compound	space group	case	method	remark	result
Si (silicon)	Fd-3m, cubic	substitutional Pt on the Si site at the 90° Shockley partial dislocation, Burgers vector 1/6⟨112⟩, line along ⟨110⟩, glide plane (111), core structure: glide set, with the double-period reconstruction, one defect per 15.4 Å of line	r2SCAN meta-GGA	this method missed its lab check	binding energy to the dislocation (positive if they attract, Fermi level 0.07 eV above the valence band) 0.91 eV; binding energy to the dislocation (positive if they attract, Fermi level 0.59 eV above the valence band) 1.09 eV
GaAs (gallium arsenide)	F-43m, cubic	Ga-site Mg in the core of the 30° Ga-core Shockley partial, Burgers vector 1/6⟨112⟩, line along ⟨110⟩, glide plane (111), core structure: glide set, with its core atoms paired along the line, one defect per 16.0 Å of line	HSE06 on r2SCAN geometries	the same calculation in r2SCAN missed its lab check in Si; includes the potential of a charged line, which depends on the cell	binding energy to the dislocation (positive if they attract, charge -1) 0.22 eV
GaN (gallium nitride)	P63mc, hexagonal	H_N at an (a+c)-type threading mixed dislocation, 1/3⟨11-23⟩ dislocation on (1-100), line parallel to [0001], energetically preferred core among those found, defect–defect distance along the line 10.4 Å	HSE06 on r2SCAN geometries	the same calculation in r2SCAN missed its lab check in Si; may not be converged with the cell's size; the clean core glided as it trapped holes	binding energy to the dislocation (positive if they attract, Fermi level 1 eV above the valence band) 3.05 eV; binding energy to the dislocation (positive if they attract, Fermi level 2.79 eV above the valence band) 4.42 eV